First-principles data

With HSE06 on r2SCAN geometries, we obtain for an O atom (bonded to 2 Ga and 1 Zn; 3.14 Å from the defect) at interstitial H (charge -1; as a hydroxyl; nearest metals Zn at 2.6 Å, Zn at 2.6 Å, In at 2.7 Å, Ga at 2.8 Å and Ga at 3.1 Å) in low-density amorphous structure of InGaZnO4 at 4.75 grams per cubic centimetre (remark: such values missed their lab check; a learned potential made the glass; metals trap two of the electrons, and in HSE06 such forms are almost never as stable as charge +1) a C_Q (e²qQ/h) of ¹⁷O of -4.57 MHz.